First-principles data

- MgNi2Sn (space group Fm-3m), (100) surface, ending in half a plane of Ni over MgSn: DFT-r2SCAN surface energy 1.68 J m-2
- In3AsSe2S (010) surface (space group Pmn21), outermost layer In, subsurface Se: r²SCAN+rVV10 surface energy 0.63 J m-2
- La4Bi2S9 (201) surface (space group Pnma), outermost layer LaS, subsurface S and La: r²SCAN+rVV10 surface energy 0.83 J m-2
- LuCu2 (101) surface (space group Imma), outermost layer 2 Cu, subsurface Lu: DFT-r2SCAN surface energy 1.67 J m-2